{"compound": "Ta3ZrC4", "space_group": "Cmmm, #65", "method": "DFT-PBEsol", "mean atomic volume [Å³/atom]": 11.3}
{"compound": "trigonal Te", "space_group": "P3121, #152", "system": "(11-20) in-plane biaxial strain of -0.75%", "method": "DFT (LDA)", "elastic strain energy [meV atom⁻¹]": 0.977, "mean in-plane stress (negative in compression) [GPa]": -0.695}